GGA-PBEsol gives Na2BrI (space group P4/mmm, no. 123) an a-axis length of 4.383 Å, a unit cell dimension c of 6.182 Å, a volumetric mass density of 3.535 g cm⁻³ and a mean nearest-neighbour (NN) spacing of 3.091 Å.
r²SCAN predicts that Al3B2P3As2 (space group R3m, no. 160) has an a-axis length of 3.669 Å, a unit cell dimension c of 45.77 Å, a volumetric mass density of 3.224 g cm⁻³ and a mean nearest-neighbour (NN) spacing of 2.182 Å.